formula; symmetry; case; theory; remark; result
H2CrO2; Cmc21, No. 36; -; rVV10; "not the ground state; doubtful: the gap is so narrow that the bands may be inverted"; hole mass (harmonic mean over directions) 3.097 m_e
BaCdOSe; Pm, No. 6; -; PW91; -; hole mass (harmonic mean over directions) 0.494 m_e
Y2Sc4InGaN8; Pm, No. 6; -; PBEsol; -; "hole mass (harmonic mean over directions) 0.563 m_e; energy of mixing from YSc2InN4 and YSc2GaN4 in the R3m structure 9.037 meV/atom"
wurtzite AlN; P63mc, No. 186; -; mBJ; -; hole mass (harmonic mean over directions) 0.746 m_e
AgBi2S3Br; P21/m, No. 11; -; PBE+D3(BJ); -; hole mass (harmonic mean over directions) 0.578 m_e
Ag2AlInW4O16; P2, No. 3; -; SCAN; doubtful; hole mass (harmonic mean over directions) 4.861 m_e
Ge4Bi3SbTe10; Pm; -; PBE; -; "hole mass (harmonic mean over directions) 0.390 m_e; energy of mixing from Ge2Sb2Te5 and Ge2Bi2Te5 in the Cm structure 0.074 meV/atom"
4H-CdI2; -; -; LDA; -; hole mass (harmonic mean over directions) 0.917 m_e
SnPtS4; C2/m; sheet, 2 layers; vdW-DF; -; hole mass (harmonic mean over directions) 0.526 m_e
Bi2InSbS2Te4; Pm; sheet, 3 layers; PBE+D3(BJ); -; hole mass (harmonic mean over directions) 0.342 m_e
BiSbSe2Te; C2/m, No. 12; -; PBEsol+D3; doubtful: the gap is so narrow that the bands may be inverted; hole mass (harmonic mean over directions) 0.093 m_e
ReVS3Te; Pmn21, No. 31; -; SCAN; -; hole mass (harmonic mean over directions) 1.402 m_e